bare Ni(111) surface, ordered monolayer of the amine C4H11N (R-NH2 → RNH2*, R = butyl), coverage 3.85 molecules nm⁻², 1 per surface cell; rev-vdW-DF2 (remark: not checked against measurements; uncertain by about 0.2 μB); spin moment change Δm_s of the FM slab on coating: -0.2 μB per molecule
amorphous HfF4, ligand transfer F* + SiCl3(CH3) → Cl* + SiFCl2(CH3), which hands Cl to a top Hf atom (originally bonded to 6 F), 1.39 nm^2 surface supercell; r2SCAN+rVV10 (remark: one site of one small amorphous model); zero-point correction to the activation barrier from the adsorbed state: 0.00 eV; ΔZPE‡ (separated reactants → TS): 0.03 eV; zero-point energy contribution to the adsorption energy prior to reaction: 0.03 eV; zero-point contribution to the reaction energy with reactants and products both at infinite separation: 0.01 eV
hydroxylated (101) face of α-cristobalite SiO2 with 4.9 OH nm⁻² present as single silanols, gain peak (mostly the C-C stretch of CH3 bonded to C) in the infrared difference spectrum (after less before, reacting groups only, field normal to the surface, 20 cm-1 line width) of the step O-H* + Ru(EtCp)(dmpd) → O-Ru(dmpd)* + EtCpH (dmpd = 2,4-dimethylpentadienyl), supercell cross-section 1.6 nm²; r2SCAN+rVV10 (remark: not checked against measurements; the product may have lower forms); gain in integrated IR intensity per cell, taken as that of one line of matching height: 1.0 km/mol
rutile SnO2 [P42/mnm], chromium replacing tin (Cr_Sn), charge +1, spin 1/2, about D2h symmetry, nucleus: O with 3 Sn at 2.04 to 2.09 Å, 3.79 Å from the atom with the most spin, mean of 4 alike; DD-PBE0 on HSE06 geometries (remark: the ground state is unsure); isotropic ¹⁷O hyperfine constant A_iso: -3.28 MHz; axial component of the ¹⁷O hyperfine tensor, (A∥ − A_iso)/2: -0.79 MHz; C_Q(¹⁷O): 6.69 MHz; site spin magnetisation (Voronoi-cell integration): 0.002 electrons
HfO2-on-SiO2 dielectric stack on the (001) surface of silicon, O atom (bonded to 1 Si at 1.55 Å and 1 Hf at 1.98 Å with an angle of 154°; 2.3 Å from the defect's centre; 0.1 Å into the amorphous SiO2 from the SiO2/HfO2 interface nearest the channel's upper face) at an O vacancy (charge +2; 0.1 Å into the amorphous HfO2 from the SiO2/HfO2 interface nearest the channel's upper face) in a stack; hybrid DFT (HSE06) (remark: one small model of the interface; includes a wider rearrangement of the stack; atoms move off their sites); ground-state intrinsic atomic orbital (IAO) charge on the oxygen atom: -0.86 e
tetragonal (P42/nmc) Hf0.5Zr0.5O2 with La on 9.38% of the cation sites and V on 9.38% of the cation sites, stress-free, one quasi-random Hf13Zr13La3V3O64 cell; DFT (r2SCAN) (remark: the same calculation in r2SCAN+rVV10 missed its lab check; the tetragonal cell is distorted, and is tetragonal only on average); ε_r^S (static, mean): 36.2; ε_min^S (static, smallest principal value): 25.6; intermediate principal static dielectric constant (strain-clamped): 37.4; largest principal static dielectric constant at fixed strain: 45.6
[Zr(P2O7)(H2O)6](aq), square antiprismatic, singlet, ligand bound by 2 phosphoryl O; ligand, in any protonation state: pyrophosphate; ωB97M-V/SMD//B3LYP-D4 with no outer waters; minimum Wiberg bond order for Zr–O(P) bonds to the ligand: 0.69; WBI_max(Zr–O_P), ligand phosphoryl O: 0.70; minimum zirconium–water Wiberg bond index: 0.33; Zr–H₂O Wiberg bond order (highest value): 0.39
GaN, iron–boron complex (Fe_Ga–B_Ga), q = 0, point group C1; HSE06 at r2SCAN's lattice; average distance between the defect B atom and 4 neighboring N atoms: 1.663 angstrom
AlI3* dissociation to AlI2* and I* on the Al/Rh-terminated RhAl(110) surface at a preadsorbed Cl coverage of 5.9 nm⁻², cell cross-section 1.01 nm^2; optB88-vdW//rev-vdW-DF2 (remark: the same calculation in rev-vdW-DF2 missed its lab check on clean surfaces' barriers; an adsorbate has partly split; a ligand has nearly left the adsorbed molecule; the saddle has no imaginary mode on a rigid slab); E_a from the adsorbed reactant: 0.34 eV
bilayer van der Waals heterostructure of CdCl2 on SnSe2 in the antiparallel AbC BaC configuration, site order bottom to top, uppercase = anion, coherently strained layers; rev-vdW-DF2 (remark: not checked against measurements); E_VBM − E_vac (top side): -6.090 eV; CBM vs. vacuum (top surface): -5.408 eV
missing oxygen atom near the interface of o-HfO2(100) on a-Al2O3, site 5.8 Å deep in the orthorhombic HfO2 layer from interface 2, bound to 3 Hf atoms; TASK (remark: one site in one model; a metastable level in HSE06; the same calculation in HSE06 missed its lab check); ε(0/-1) above the valence band of orthorhombic-phase HfO2: 5.05 eV; ε(-1/-2) above the valence band of orthorhombic-phase HfO2: 5.00 eV
h-BN, carbon–carbon complex (C_N–C_B), at the measured lattice, charge -1, spin 1/2, about C2v symmetry, nucleus: N with 1 C at 1.42 Å and 2 B at 1.44 to 1.46 Å, 1.42 Å from the atom with the most spin, mean of 2 alike; PBEsol on HSE06 geometries; isotropic hyperfine parameter A_iso of ¹⁴N: -4.57 MHz; axial part b of the ¹⁴N hyperfine interaction (A∥ = a_iso + 2b): 0.14 MHz; C_Q(¹⁴N): 1.71 MHz; site spin magnetisation (Voronoi-cell integration): 0.012 electrons
initially adsorbate-free anatase TiO2(001) with 3.1 × 10¹⁴ O atoms/cm² replaced, 2 Cl for each O, 1.28 nm^2 surface supercell; r2SCAN+rVV10 (remark: a rebuilt layer, which a real surface needn't reach; the starting surface has a lower form); mean Bader charge on the unmodified surface, lifted Ti bonded to 2 added Cl: 2.29 e; final mean Bader charge on lifted surface Ti with 2 bonds to added Cl: 2.18 e; average length on the unmodified surface of the back bonds to O that stay intact, for surface Ti later lifted and bonded to 2 added Cl: 1.936 angstrom; ⟨d(Ti–O)⟩ after modification (unbroken back bonds, lifted surface Ti bound to 2 added Cl): 1.840 angstrom
one Ta atom on free-standing monolayer h-BN with a single B vacancy, at 4% biaxial tension; RPBE on r2SCAN+rVV10 geometries (remark: not checked against measurements; assumes that the spin changes freely; leaving the opening costs more); through-plane migration barrier across the sheet from the landing site: 0.47 eV
In-Ga-Zn oxide (amorphous, 4:1:1 metal atomic ratio), In atom (bonded to 5 O; 3.24 Å from the defect) at interstitial H (charge +1; as a hydroxyl; nearest metals Ga at 2.3 Å, Ga at 2.6 Å, In at 2.7 Å, Zn at 3.2 Å and In at 3.2 Å); HSE06 on r2SCAN geometries (remark: such values missed their lab check, which had only other elements; a learned potential made the glass); ¹¹⁵In NQCC (C_Q): 119 MHz
H_i in a-In-Ga-Zn-O (In:Ga:Zn = 1:3:2), site-averaged (3 sites) with 1 In + 1 Ga in the surrounding shell; hybrid DFT (HSE06) (remark: a learned potential made the glass; not checked against measurements; in r2SCAN it would probably ionise first at some sites); E_a,min of a single metal-to-metal H hop, q = -1: 1.13 eV
amorphous In-Zn oxide (In:Zn = 1:3), O atom (bonded to 1 In and 3 Zn; 2.48 Å from the defect) at interstitial H (charge -1; as H on metal; nearest metals Zn at 1.6 Å, Zn at 1.7 Å, Zn at 2.7 Å, In at 2.9 Å and Zn at 3.2 Å); LAK on r2SCAN geometries (remark: such values missed their lab check; a learned potential made the glass; usually not the lowest form at this charge; includes a lasting rearrangement of the glass); ¹⁷O quadrupole coupling C_Q (eQV_zz/h): -1.37 MHz
monoclinic Ga2O3, potassium replacing gallium (K_Ga), 1×10²⁰ defects per cm³ on octahedral gallium sites, each of charge -2, ignoring scattering by free electrons and holes, mean over crystal directions; HSE06 (partly with r2SCAN force constants) + T-matrix and Boltzmann transport (remark: the same calculation in r2SCAN missed its lab check on dopants that give free carriers; the defect's scattering is probably a little low; probably a little high, from the phonon mesh); reduction in lattice thermal conductivity at 300 K: 19 %; defect contribution to the thermal resistivity at 300 K: 15 m K/kW
In-Ga-Zn oxide (amorphous, 5:1:6 metal atomic ratio), Zn atom (bonded to 5 O; 3.76 Å from the defect) at an O vacancy holding one H (charge +1; as H on metal; the missing O was bonded to 3 In; nearest metals In at 2.1 Å, In at 2.3 Å, In at 2.5 Å, Zn at 3.4 Å and In at 3.5 Å); LAK on r2SCAN geometries (remark: such values missed their lab check; a learned potential made the glass); zinc-67 quadrupolar coupling C_Q: 15.9 MHz
the aqueous cleavage of the Ge-H bond of GeH3-H by F⁻ with NH4⁺, 3 further explicit waters, etchant at 1 mol/L, its parts already together, direct path with no adduct; LC-ωPBE-D3(BJ)/SMD//B3LYP-D4 (remark: this method missed its lab check); Gibbs free energy of association of the separated reactants into the reactant complex at 25 °C: 28.2 kJ mol⁻¹; ΔG‡ vs. separated reactants (Ge–F formation, Ge–H cleavage, H transfer, 25 °C): 155.0 kJ mol⁻¹; G(product complex) − G(separated reactants) at 25 °C: 49.0 kJ mol⁻¹
Mn/Re(0001) (single adatom, B step, triangular microfacet); transition-state theory on PBEsol with r2SCAN+rVV10's prefactor (remark: the same calculation in r2SCAN+rVV10 missed its lab check on barriers; only a scale, as the barrier is under 3 kT); terrace site-to-site jump frequency per path at 100 °C: 1.3e+11 s⁻¹; terrace site-to-site jump frequency per path at 250 °C: 2.7e+11 s⁻¹; terrace site-to-site jump frequency per path at 400 °C: 4e+11 s⁻¹
CH3CH(CH2)CH3 adlayer on Al-terminated D0_23 ZrAl3(110), cell cross-section 1.47 nm^2; rev-vdW-DF2; work function at a coverage of 4.8 per nm²: 4.20 eV; q_Bader per adsorbate (average, 4.8 nm⁻²): -0.72 e; work function at a coverage of 5.4 per nm²: 4.24 eV; q_Bader per adsorbate (average, 5.4 nm⁻²): -0.70 e
gaseous BCl(AsH3), name: (arsine)chloroboron; binary-encounter-Bethe (BEB) theory on Hartree-Fock orbitals with an ωB97M-V threshold (remark: this method missed its lab check); total electron ionization (EI) cross-section maximum: 10.4 Å²
zinc-blende CdTe [F-43m], interstitial B; r2SCAN+rVV10 with HSE06 band edges (remark: a lower state may be missing; spin-orbit coupling matters here, and is left out; a charge may not be stable); (+1/0) charge transition level above the VBM: 1.52 eV; (+1/0) charge transition level below the CBM: 0.05 eV; (0/-1) charge transition level above the VBM: 1.54 eV; (0/-1) charge transition level below the CBM: 0.03 eV